clean monoclinic HfO2(001) surface, F atom (in ClF; bonded to Cl) of reacted ClF3 (split into ClF (on O) and 2 × F (on Hf)), coverage 0.95 per nm²; r²SCAN+rVV10 (remark: the surface is metastable, as it has a lower form; other products may be lower); fluorine–chlorine bond length: 1.73 Å; z − z(top heavy atom of the adsorbate-free surface): 2.9 Å